Calculations on the silver gallium tin oxide Ag$_{3}$GaSnO$_{5}$ (Cmc2$_{1}$, No. 36) with r2SCAN+rVV10 yield an enthalpy of formation of -1.18 eV/atom.
With DFT-r2SCAN, we obtain for Mn$_{7}$Ge$_{2}$Sb$_{16}$ (R$\bar{3}$, No. 148) a crystal density of 6.54 g/cm^3, a cohesive energy of 2.88 eV/atom and a D(E$_{F}$) of 0.223 per eV per atom.